Computed values

| crystal | system | method | remark | binding energy of the Ir 4f7/2 photoemission line (zero at the Fermi level, calibrated using one measured line) [eV] | Ir 4f7/2 relative binding energy (substrate line set to zero) [eV] |
|---|---|---|---|---|---|
| bare Ir(111) | surface Ir atom (bonded to 9 Ir, and to Cl of the adsorbate; level with the adsorbate-free surface's top heavy atom; one of 4 alike) beside reacted SiMe2Cl2 (split into C2H6ClSi (on Ir) and Cl (on Ir)), coverage 0.98 per nm² | RPBE ΔSCF on r²SCAN+rVV10 geometries | its lab check passed, but had no case like this; other products may be lower | 60.43 | -0.38 |